{"compound": "copper (110) surface, bare before adsorption, with 5.6 × 10¹⁴ I atoms/cm² adsorbed", "system": "reaction I(g) → I(surface), 0.72 nm² cell", "method": "r2SCAN+rVV10", "remark": "this method missed its lab check", "mean ΔE_rxn from zero up to this coverage [eV]": -3.32}
{"compound": "tungsten (110) surface, bare before adsorption, with 14.2 × 10¹⁴ Cl atoms/cm² adsorbed", "system": "reaction 1/2 Cl2(g) → Cl(surface), 0.85 nm² cell", "method": "RPBE//r2SCAN+rVV10", "remark": "r2SCAN+rVV10 missed its lab check; a rebuilt layer, which a real surface needn't reach", "mean ΔE_rxn from zero up to this coverage [eV]": -1.54, "mean energy change of the reaction on going from 10.6 nm⁻² to this coverage [eV]": -0.61}